Computed values

1. TiTa$_{3}$V$_{2}$N$_{6}$ in R32, no. 155: HSE calculated bandgap energy 0.00 eV